Computed values

Task: estimate the DFT (PBEsol) result for PdNb3 (No. 223).
Answer: logarithmic mean energy of the phonons that couple 14.1 meV, London penetration depth without defects 107 nm, coherence length without defects 4 nm, spread of the superconducting gap over the Fermi surface 30 % and product of λ and the phonons' mean square energy 467 meV²

Q: What does DFT (PBEsol) give for BiCu (No. 51)?
A: The logarithmic mean energy of the phonons that couple is 6.4 meV, the London penetration depth without defects is 50 nm, the coherence length without defects is 766 nm, the spread of the superconducting gap over the Fermi surface is 64 % and the product of λ and the phonons' mean square energy is 40 meV².